Simulation summary

Pd4Os2Ru [C2/m] was studied in PBEsol, where its longitudinal speed of sound in a polycrystal equals 5.412 km/s, its transverse speed of sound in a polycrystal equals 2.946 km/s and its elastic Debye temperature equals 404.5 K.
Within PBEsol, InHgTlBrCl5 [P1] is found to have a longitudinal speed of sound in a polycrystal of 2.313 km/s, a transverse speed of sound in a polycrystal of 1.061 km/s and an elastic Debye temperature of 113.9 K.
Within PBEsol, Zr4Rh4In3Ga [Imm2] is found to have a longitudinal speed of sound in a polycrystal of 4.558 km/s, a transverse speed of sound in a polycrystal of 1.954 km/s and an elastic Debye temperature of 251.9 K.
Ni4Pt3Fe [Immm] was studied in PBEsol, where its longitudinal speed of sound in a polycrystal equals 5.082 km/s, its transverse speed of sound in a polycrystal equals 2.654 km/s and its elastic Debye temperature equals 381.6 K.
Within PBEsol, Cu12PtNi [P-1] is found to have a longitudinal speed of sound in a polycrystal of 5.011 km/s, a transverse speed of sound in a polycrystal of 2.422 km/s and an elastic Debye temperature of 358.6 K.
Within PBEsol, Ni4Pt2Co3 [C2/m] is found to have a longitudinal speed of sound in a polycrystal of 5.505 km/s, a transverse speed of sound in a polycrystal of 2.921 km/s and an elastic Debye temperature of 429.7 K.
NiPdAuZn [Pmmm] was studied in PBEsol, where its longitudinal speed of sound in a polycrystal equals 4.426 km/s, its transverse speed of sound in a polycrystal equals 2.087 km/s and its elastic Debye temperature equals 292.0 K.
Rb3SF [Pm-3m] was studied in PBEsol, where its longitudinal speed of sound in a polycrystal equals 3.399 km/s, its transverse speed of sound in a polycrystal equals 1.909 km/s and its elastic Debye temperature equals 205.3 K.